[r²SCAN] Na2BiAuO4 (C2/m): theoretical density = 7.10 g/cc, cohesive energy (E_coh) = 3.51 eV/atom
[r²SCAN] trigonal HfTaW6Mo (P-3m1, #164): shear elastic modulus = 106 GPa, elastic modulus = 282 GPa
[r²SCAN] LuMn4Si2H2 (P42/mnm): magnetic moment = 0.0 μB per atom
[HSEsol] tetragonal Fr2PdCl4 (I4/mmm, #139): V/N = 39 Å3/atom
[PBE against the same mixture] L21 Co2TaAl, compare: mixture: formation energy from competing phases (GGA-PBE) = -77 meV per atom
[PBE] Rb4K5Br9 (I4/mmm): formation energy per atom = -1.7 eV/atom
[r2SCAN+rVV10] monoclinic RbScTiO4 (P21/m, #11): theoretical density = 3.76 g/cc, cohesive energy (E_coh) = 6.30 eV/atom
[r²SCAN] CaBeGe (P-6m2): formation energy per atom = -0.5 eV/atom
[LDA] VAu3 (P4/mmm): magnetic moment = 0.0 μB per atom
[PBE] monoclinic Tm4Nb2O11 (Cm, #8): formation energy per atom = -3.3 eV/atom
[r²SCAN] tetragonal AgCu2NiS4 (I-42m, #121): V/N = 18 Å3/atom
[r2SCAN+U+rVV10] monoclinic Fe5Br2Cl10 (P2/m, #10) (remark: the magnetic order is undecided): magnetic moment = 1.3 μB per atom
[r2SCAN+rVV10] monoclinic AgAuS (C2/m, #12): formation energy per atom = -0.1 eV/atom
[HSE06] orthorhombic K2PtS (Cmcm, #63): computed smallest valence-to-conduction band separation at the same k-point = 0.35 eV
[HSE06] TlAuS (Cmcm): computed E_gap = 1.1 eV
[r2SCAN+U] CoF4 (I41md): formation energy per atom = -1.6 eV/atom
[r²SCAN] monoclinic TlMnTe2 (C2/m, #12): magnetic moment = 0.0 μB per atom
[r²SCAN] rhombohedral Sc2AlO3N (R3m, #160): computed E_gap = 2.7 eV
[PBE] tetragonal Er2Ir3PtSi4 (P-4m2, #115): formation energy per atom = -1.0 eV/atom
[HSEsol] tetragonal LiCd2AlS4 (I-4, #82): computed E_gap = 3.4 eV
[PBE] rhombohedral Sc8Mg5Al7 (R-3m, #166): formation energy per atom = -0.3 eV/atom
[r²SCAN] rhombohedral CoBO3 (R-3c, #167): theoretical density = 5.01 g/cc, signed distance to the hull of all other phases (positive above) = 42 meV per atom, cohesive energy (E_coh) = 5.78 eV/atom
[r2SCAN+rVV10] cubic BeH2P2O5 (I213, #199): formation energy per atom = -1.9 eV/atom
[rev-vdW-DF2] tetragonal Cs2AgSr2I5 (P4/mmm, #123): theoretical density = 4.25 g/cc, signed distance to the hull of all other phases (positive above) = 182 meV per atom